DFT results

With transition-state theory on rev-vdW-DF2//r2SCAN+rVV10, we obtain for the reaction Ru(tmm)(CO)3 → RuC7H6O3* (in which its C bonds to the surface's O; Ru(tmm)(CO)3 = tricarbonyl(trimethylenemethane)ruthenium) on bare amorphous HfO2 (1.19 nm² cell, gas at 10 Pa) (remark: this method missed its lab check on sticking probabilities; one patch of a glass that a learned potential made; the adsorbed molecule has a nearly broken bond) an Arrhenius activation energy for reaction from the adsorbed state (250 °C) of 0.24 eV, a lg(k/s⁻¹) for the reaction starting from the adsorbed state, 250 °C of 10.3 and a log10 of the site-normalized forward reaction rate in s⁻¹ at 250 °C, treating the reaction as irreversible of 3.2.

With transition-state theory on optB88-vdW//r2SCAN+rVV10, we obtain for the reaction Mo(CO)6 → Mo(CO)5* + CO* at a full inhibitor layer of benzotriazole (bound by benzotriazole → C6H4N3* + ½ H2; 5.0 per nm²), less one molecule per cell, on bare TiN(100) surface (10 Pa gas pressure, 1.78 nm² cell) (remark: not checked against measurements; a higher saddle may lie on the way; with estimated vibrations) an Arrhenius activation energy for reaction from the adsorbed state (250 °C) of 3.54 eV, a lg(k/s⁻¹) for the reaction starting from the adsorbed state, 250 °C of -23.5 and a log10 of the probability of reaction per gas-surface collision at 250 °C of -36.2.